DFT results

tetragonal AuAs₃Te₄ [I4/mmm, No. 139]
functional: r2SCAN+rVV10
unscreened plasma energy of free electrons: 8.80 eV
least unscreened plasma energy over polarisations: 6.82 eV
lowest plasmon: 18.13 eV
plasmonic quality −ε1/ε2 at 633 nm: 2.2
sunlight absorbed by an opaque piece: 10 %
daylight through a 10 nm film: 16 %

orthorhombic intermetallic DyPdGa₂ [Cmcm, No. 63]
functional: r²SCAN
unscreened plasma energy of free electrons: 4.40 eV
least unscreened plasma energy over polarisations: 4.29 eV
lowest plasmon: 14.12 eV
plasmonic quality −ε1/ε2 at 633 nm: 0.08
sunlight absorbed by an opaque piece: 43 %
daylight through a 10 nm film: 27 %

tetragonal intermetallic MgZn₂In [P4/mmm, No. 123]
functional: r²SCAN
unscreened plasma energy of free electrons: 9.90 eV
least unscreened plasma energy over polarisations: 9.65 eV
lowest plasmon: 11.70 eV
plasmonic quality −ε1/ε2 at 633 nm: 1.8
sunlight absorbed by an opaque piece: 13 %
daylight through a 10 nm film: 13 %

orthorhombic intermetallic YMg₂Ag [Cmcm, No. 63]
functional: r²SCAN
unscreened plasma energy of free electrons: 4.07 eV
least unscreened plasma energy over polarisations: 3.43 eV
lowest plasmon: 10.65 eV
plasmonic quality −ε1/ε2 at 633 nm: 0.80
sunlight absorbed by an opaque piece: 31 %
daylight through a 10 nm film: 27 %

Ag
functional: r²SCAN
unscreened plasma energy of free electrons: 9.33 eV
lowest plasmon: 3.26 eV
interband onset: 3.30 eV
width of clear window above plasmon: 0.05 eV
plasmonic quality −ε1/ε2 at 633 nm: 15
sunlight absorbed by an opaque piece: 6 %
experiment: plasma energy 9.1 eV (300 K, infrared Drude fit)

orthorhombic intermetallic SrAg₄Au₂ [Cmmm, No. 65]
functional: r²SCAN
unscreened plasma energy of free electrons: 5.70 eV
least unscreened plasma energy over polarisations: 5.25 eV
lowest plasmon: 7.43 eV
plasmonic quality −ε1/ε2 at 633 nm: 0.98
sunlight absorbed by an opaque piece: 28 %
daylight through a 10 nm film: 40 %

Sc5Pt2As [I4/mcm]
functional: r²SCAN
unscreened plasma energy of free electrons: 1.86 eV
least unscreened plasma energy over polarisations: 1.65 eV
lowest plasmon: 13.44 eV
plasmonic quality −ε1/ε2 at 633 nm: 0.18
sunlight absorbed by an opaque piece: 48 %
daylight through a 10 nm film: 38 %

monoclinic MgIr₃P₂ (magnesium iridium phosphide) [C2/m, No. 12]
functional: r²SCAN
unscreened plasma energy of free electrons: 2.93 eV
least unscreened plasma energy over polarisations: 1.68 eV
lowest plasmon: 22.64 eV
sunlight absorbed by an opaque piece: 51 %
daylight through a 10 nm film: 25 %
width of hyperbolic range: 0.00 eV

tetragonal intermetallic NbNi₅Ga₄ [P4/mmm, No. 123]
functional: r²SCAN
unscreened plasma energy of free electrons: 6.12 eV
least unscreened plasma energy over polarisations: 5.01 eV
lowest plasmon: 18.24 eV
plasmonic quality −ε1/ε2 at 633 nm: 0.03
sunlight absorbed by an opaque piece: 39 %
daylight through a 10 nm film: 35 %

trigonal intermetallic Y₂PdGa₆ [P3̄m1, No. 164]
functional: r²SCAN
unscreened plasma energy of free electrons: 4.27 eV
least unscreened plasma energy over polarisations: 3.86 eV
lowest plasmon: 14.28 eV
plasmonic quality −ε1/ε2 at 633 nm: 0.23
sunlight absorbed by an opaque piece: 36 %
daylight through a 10 nm film: 20 %

Mg3TaRh4 [Pmmm]
functional: r²SCAN
unscreened plasma energy of free electrons: 3.86 eV
least unscreened plasma energy over polarisations: 3.47 eV
lowest plasmon: 14.91 eV
sunlight absorbed by an opaque piece: 43 %
daylight through a 10 nm film: 22 %
width of hyperbolic range: 0.00 eV

rhombohedral CdMo₆Se₈ (cadmium molybdenum selenide) [R3̄, No. 148]
functional: r²SCAN
unscreened plasma energy of free electrons: 1.32 eV
lowest plasmon: 21.31 eV
sunlight absorbed by an opaque piece: 60 %
daylight through a 10 nm film: 28 %
width of hyperbolic range: 0.00 eV
mean interband ε2 from 800 to 2500 nm: 8.4